First-principles data

Within PBEsol on HSE06 geometries, the S-F pair (S_C–Fᵢ) in 4H-SiC [P6₃mc] (4H polytype, charge 0, spin 1/2, on the hexagonal site of C, about Cs symmetry, nucleus: Si with 4 C at 1.88 to 1.92 Å, 5.79 Å from the atom with the most spin) (remark: probably depends on the cell's size; a mean over unlike nuclei or directions; rough, as it's sensitive to the k-mesh; the isotropic part lacks core polarization) is found to have an isotropic ²⁹Si hyperfine coupling a of -30.0 MHz and an axial ²⁹Si hyperfine coupling b (A∥ = a + 2b) of -0.75 MHz. Within r2SCAN on HSE06 geometries, the N-S pair (N_Si–S_Si) in c-Si (charge 0, spin 1/2, about C3v symmetry, nucleus: Si with 4 Si at 2.35 to 2.38 Å, 3.8 Å from the atom with the most spin, mean of 6 alike) (remark: the cell is far too small for this state; sensitive to the k-mesh; the isotropic part lacks core polarization) is found to have an isotropic ²⁹Si hyperfine coupling a of -14.6 MHz and an axial ²⁹Si hyperfine coupling b (A∥ = a + 2b) of -0.72 MHz.